First-principles data

Within r2SCAN meta-GGA, InNi5Sr in R-3m, rhombohedral is found to have a nearest-neighbour Ni–Ni distance of 2.40 angstrom, a nearest-neighbour bond length d(Ni–In) of 2.69 angstrom and a nearest-neighbour bond length d(Sr–Ni) of 2.84 angstrom. Within r²SCAN+rVV10, AtCl3 in Cmc2_1, orthorhombic is found to have a nearest-neighbour bond length d(At–Cl) of 2.46 angstrom. Within r²SCAN+rVV10, AlGaS3 in C2/m, monoclinic is found to have a nearest-neighbour bond length d(Ga–S) of 2.18 angstrom and a nearest-neighbour bond length d(Al–S) of 2.32 angstrom. Within r2SCAN meta-GGA, VHfAs in Pnma, orthorhombic is found to have a nearest-neighbour bond length d(V–As) of 2.51 angstrom and a nearest-neighbour bond length d(Hf–As) of 2.71 angstrom. Sr2MnTaO6 in I4/mmm was studied in r²SCAN+U, where its nearest-neighbour bond length d(Mn–O) equals 1.91 angstrom, its nearest-neighbour bond length d(Ta–O) equals 1.97 angstrom and its nearest-neighbour bond length d(Sr–O) equals 2.75 angstrom. Within r2SCAN meta-GGA, Rb6PoO6 in R-3, rhombohedral is found to have a nearest-neighbour bond length d(Po–O) of 2.10 angstrom and a nearest-neighbour bond length d(Rb–O) of 2.73 angstrom. Within r²SCAN+rVV10, Sn3TeSe2 in P-3m1, trigonal is found to have a nearest-neighbour bond length d(Sn–Se) of 3.00 angstrom and a nearest-neighbour bond length d(Sn–Te) of 3.14 angstrom. ZnPbSiO4 in Pna2_1, orthorhombic was studied in r2SCAN meta-GGA, where its nearest-neighbour bond length d(Si–O) equals 1.61 angstrom, its nearest-neighbour bond length d(Zn–O) equals 1.89 angstrom and its nearest-neighbour bond length d(Pb–O) equals 2.27 angstrom. C13H11Cl2CuN3OS in P-1, triclinic was studied in r²SCAN+rVV10, where its nearest-neighbour bond length d(N–H) equals 1.02 angstrom, its nearest-neighbour bond length d(C–H) equals 1.08 angstrom, its nearest-neighbour bond length d(C–O) equals 1.23 angstrom, its nearest-neighbour bond length d(C–N) equals 1.33 angstrom, its nearest-neighbour C–C distance equals 1.38 angstrom and its nearest-neighbour bond length d(C–S) equals 1.71 angstrom. CdMgS2 in Pna2_1, orthorhombic was studied in r2SCAN meta-GGA, where its nearest-neighbour bond length d(Mg–S) equals 2.45 angstrom and its nearest-neighbour bond length d(Cd–S) equals 2.55 angstrom. Within r²SCAN+rVV10, YLaRb2Te4 in P2/m, monoclinic is found to have a nearest-neighbour bond length d(Y–Te) of 3.12 angstrom, a nearest-neighbour bond length d(La–Te) of 3.22 angstrom and a nearest-neighbour bond length d(Rb–Te) of 3.59 angstrom. Within r²SCAN+rVV10, RhLiRb2Cl6 in P-3m1, trigonal is found to have a nearest-neighbour bond length d(Rh–Cl) of 2.36 angstrom, a nearest-neighbour bond length d(Li–Cl) of 2.49 angstrom and a nearest-neighbour bond length d(Rb–Cl) of 3.45 angstrom. Within r2SCAN meta-GGA, Ac2OC2N4 in C2/c, monoclinic is found to have a nearest-neighbour bond length d(C–N) of 1.23 angstrom and a nearest-neighbour bond length d(Ac–O) of 2.50 angstrom. Within r2SCAN meta-GGA, Sc2As in P4/nmm, tetragonal is found to have a nearest-neighbour bond length d(Sc–As) of 2.75 angstrom and a nearest-neighbour Sc–Sc distance of 2.82 angstrom. AlSc3Na4S8 in R-3m, rhombohedral was studied in r2SCAN meta-GGA, where its nearest-neighbour bond length d(Al–S) equals 2.49 angstrom, its nearest-neighbour bond length d(Sc–S) equals 2.58 angstrom and its nearest-neighbour bond length d(Na–S) equals 2.83 angstrom. GaCu2NdSr2O7 in Ima2, orthorhombic was studied in r2SCAN meta-GGA, where its nearest-neighbour bond length d(Ga–O) equals 1.83 angstrom, its nearest-neighbour bond length d(Cu–O) equals 1.94 angstrom, its nearest-neighbour bond length d(Nd–O) equals 2.45 angstrom and its nearest-neighbour bond length d(Sr–O) equals 2.46 angstrom. Within r2SCAN meta-GGA, CrSbS2 in R-3m, rhombohedral is found to have a nearest-neighbour bond length d(Cr–S) of 2.39 angstrom and a nearest-neighbour bond length d(Sb–S) of 2.72 angstrom. GdZn3 in Cmcm was studied in r2SCAN meta-GGA, where its nearest-neighbour Zn–Zn distance equals 2.50 angstrom and its nearest-neighbour bond length d(Gd–Zn) equals 3.01 angstrom. Within r2SCAN meta-GGA, Sn4Zn3ScBa2 in P-4m2, tetragonal is found to have a nearest-neighbour bond length d(Zn–Sn) of 2.75 angstrom, a nearest-neighbour bond length d(Sc–Sn) of 2.89 angstrom and a nearest-neighbour bond length d(Ba–Zn) of 3.64 angstrom. Within r2SCAN meta-GGA, La12YMg3 in P4/mmm is found to have a nearest-neighbour La–La distance of 3.62 angstrom, a nearest-neighbour bond length d(La–Mg) of 3.64 angstrom and a nearest-neighbour bond length d(La–Y) of 3.67 angstrom. SnLiRbAs2 in C2/m, monoclinic was studied in r²SCAN+rVV10, where its nearest-neighbour bond length d(Li–As) equals 2.54 angstrom, its nearest-neighbour bond length d(Sn–As) equals 2.60 angstrom and its nearest-neighbour bond length d(Rb–As) equals 3.48 angstrom. Cu9Mg2Dy in P6_3/mmc, hexagonal was studied in r2SCAN meta-GGA, where its nearest-neighbour Cu–Cu distance equals 2.45 angstrom, its nearest-neighbour bond length d(Dy–Cu) equals 2.86 angstrom and its nearest-neighbour bond length d(Mg–Cu) equals 2.87 angstrom. Within r2SCAN meta-GGA, GdHS in P-6m2, hexagonal is found to have a nearest-neighbour bond length d(Gd–H) of 2.19 angstrom and a nearest-neighbour bond length d(Gd–S) of 2.89 angstrom. MnZnMgF6 in P-31c, trigonal was studied in r²SCAN+U, where its nearest-neighbour bond length d(Mg–F) equals 1.98 angstrom, its nearest-neighbour bond length d(Zn–F) equals 2.03 angstrom and its nearest-neighbour bond length d(Mn–F) equals 2.15 angstrom.